Computed values

With r2SCAN, we obtain for AlN in the wurtzite structure with 4.17% of its cations and 4.17% of its nitrogen atoms removed to form compensating vacancies (stress-free, Al46N46 cell, uniform polarization reversal through the layered hexagonal structure) (remark: not checked against measurements) a switching barrier of 150.0 meV per formula unit and an energy of the reversed state relative to the start, with the dopants left in place of -0.1 meV per formula unit.
With RPBE on rescaled PBEsol geometries, we obtain for a substrate-free layer, 2.94 nm thick, parallel to the (111) plane of Pt (Fm-3m) (13 atomic layers) (remark: not checked against measurements) an excess energy over the bulk crystal (0 K) of 0.085 eV/atom and an excess energy per nominal surface area (0 K) of 1.28 J/m².